formula & system & method & remark & result \\
\hline
amorphous HfO2 with 6.7 OH per nm² & reaction O-H* + InMe3 → O-InMe2* + CH4 (first ligand exchange), 1.19 nm² cell & r2SCAN+rVV10 & one patch of a glass that a learned potential made & saddle-point distance R(H···C) of the bond formed in the reaction 1.40 angstrom; saddle-point distance R(In···O) of the bond formed in the reaction 3.18 angstrom; TS bond length of the scissile O-H bond 1.25 angstrom; TS bond length of the scissile In-C bond 2.41 angstrom; saddle-point imaginary-mode frequency (lower bound) 1136 cm^-1 \\
α-cristobalite SiO2(101) with 4.9 single silanols per nm² & reaction O-Mn(EtCp)* + H2S → O-Mn(SH)* + EtCpH (co-reactant's ligand exchange; following O-H* + Mn(EtCp)2 → O-Mn(EtCp)* + EtCpH; the grafted Mn is bonded to one O and one OH of the surface), 1.63 nm² cell & r2SCAN+rVV10 & - & R(H-C) in the transition-state geometry, new bond 1.50 angstrom; R(Mn-S) in the transition-state geometry, new bond 2.45 angstrom; d(S–H) at the TS (bond cleaved) 1.61 angstrom; length of the shortest of 5 scissile Mn–C bonds in the TS geometry 2.27 angstrom; length of the longest of 5 scissile Mn–C bonds in the TS geometry 3.18 angstrom; lower bound on the imaginary mode frequency at the first-order saddle point 747 cm^-1 \\
hydroxylated bixbyite In2O3(111), with 3.4 bridging OH per nm² & reaction O-H* + MgCp2 → O-Mg(C5H5)* + CpH (first ligand exchange), 1.78 nm² cell & r2SCAN+rVV10 & - & R(H-C) in the transition-state geometry, new bond 1.38 angstrom; R(Mg-O) in the transition-state geometry, new bond 2.39 angstrom; d(O–H) at the TS (bond cleaved) 1.31 angstrom; length of the shortest of 5 scissile Mg–C bonds in the TS geometry 2.43 angstrom; length of the longest of 5 scissile Mg–C bonds in the TS geometry 3.56 angstrom; lower bound on the imaginary mode frequency at the first-order saddle point 1142 cm^-1 \\